| Crystal | System | Method | Remark | Hill bulk modulus [GPa] | Hill shear modulus [GPa] |
|---|---|---|---|---|---|
| La,V-codoped polar orthorhombic ZrO$_{2}$ (Pca2₁) with 3.12% La and 3.12% V on the cation sites | relaxed lattice parameters and positions (zero stress), one Zr$_{30}$LaVO$_{64}$ SQS, no configurational averaging | r²SCAN | not checked against measurements | 181 | 90 |